{"formula": "monoclinic HfO2", "sg": "P21/c", "case": "Zr on Hf's site next to interstitial N, charge +2, spin 1/2, about C1 symmetry, nucleus: Hf with 7 O at 2.02 to 2.24 Å and 1 N at 2.59 Å, 2.59 Å from the atom with the most spin", "xc": "PBEsol on HSE06 geometries", "remark": "the isotropic part lacks core polarization", "isotropic component of the ¹⁷⁷Hf hyperfine tensor [MHz]": 15.6, "dipolar ¹⁷⁷Hf hyperfine coupling constant T (A∥ = a_iso + 2T) [MHz]": 1.00}
{"formula": "elementary step Si3H8* → SiH3SiH2* + SiH3* on the Si-terminated C54-TiSi2(111) slab bearing 10.3 CH3 species per nm²", "case": "1.36 nm² cell", "xc": "harmonic transition-state theory on r2SCAN+rVV10//rev-vdW-DF2", "remark": "the same calculation in rev-vdW-DF2 missed its lab check on clean surfaces' barriers; the layer has a lower arrangement that the search missed; the surface itself rearranges; may include a further rebuilding of the surface; only an estimate, as no saddle converged", "log10 of the reactive uptake coefficient at 300 °C, excluding site blocking by the layer": -26.6}